Calculated properties

[r2SCAN meta-GGA] Ta3Zr2NbN3 (Cm), +1.5% biaxial strain in the (001) plane: cell parameter a = 5.492 Å, unit-cell edge length b = 9.461 Å, cell length c = 4.979 Å, volumetric mass density = 11.04 g/cc, nearest-neighbor distance averaged over all atoms = 2.186 Å, min. Nb–1NN distance = 2.219 Å
[PET-OMat-S (machine-learned potential)] cubic K2TlIn (F-43m): bulk elastic modulus = 13 GPa